First-principles data

titanium vanadium carbide Ti$_{3}$VC$_{4}$ (space group Pm-3m) by GGA-PBEsol -> ρ$_{calc}$ 5.233 g/cc, average nearest-neighbor distance ⟨d$_{NN}$⟩ 2.127 Å, cell length a 4.254 Å, average distance from the Ti site to its 6 nearest neighbors 2.127 Å